First-principles data

We ran r2SCAN on an In atom (bonded to 5 O; 3.06 Å from the defect) at interstitial H (charge -1; as H on metal; nearest metals In at 1.8 Å, Ga at 2.8 Å, In at 3.1 Å, In at 3.1 Å and Zn at 3.2 Å) in reduced-density amorphous InGaZnO4 (ρ = 4.75 g cm⁻³) (remark: such values missed their lab check, which had only other elements; a learned potential made the glass; usually not the lowest form at this charge) and found that its indium-115 quadrupolar coupling C_Q is -266 MHz and its ηQ is 0.73.
We ran LAK on r2SCAN geometries on an In atom (with a share of the trapped electrons; neighbours O at 2.13, 2.21, 2.27 and 2.27 Å; nearest metal In at 2.72 Å; 5.64 Å from the defect) at interstitial H (charge -1; as a hydroxyl; nearest metals In at 2.6 Å, In at 2.6 Å, In at 2.6 Å, In at 2.8 Å and In at 3.1 Å) in a-InGaO (In:Ga = 3:1) (remark: such values missed their lab check, which had only other elements; a learned potential made the glass; it may ionize in a larger cell; metals trap two of the electrons, and in HSE06 such forms are almost never as stable as charge +1; includes a lasting rearrangement of the glass) and found that its indium-115 quadrupolar coupling C_Q is -296 MHz and its ηQ is 0.22.
We ran LAK on r2SCAN geometries on an In atom (bonded to 6 O; 3.16 Å from the defect) at interstitial H (charge -1; as H on metal; nearest metals Zn at 1.6 Å, In at 2.1 Å, Zn at 2.6 Å, Zn at 2.7 Å and Zn at 3.1 Å) in amorphous 3:1:2 indium-gallium-zinc oxide (remark: such values missed their lab check, which had only other elements; a learned potential made the glass; usually not the lowest form at this charge) and found that its indium-115 quadrupolar coupling C_Q is -354 MHz.
When an In atom (bonded to 6 O at 2.01 to 2.41 Å) in amorphous In-Ga-Zn oxide (In:Ga:Zn = 1:1:2) (defect-free, quenched sample 5) is calculated with HSE06 on r2SCAN geometries (remark: such values missed their lab check, which had only other elements; a learned potential made the glass; the sign means little, as η is near 1), the indium-115 quadrupolar coupling C_Q is 295 MHz.